| Formula | Functional | Remark | Bond dissociation energy at 0 K [eV] |
|---|---|---|---|
| gas-phase dissociation Sn(OH)(OiPr) → Sn(OiPr) + OH | PBE0-D3(BJ)//ωB97X-D3(BJ) | not checked against measurements | 3.97 |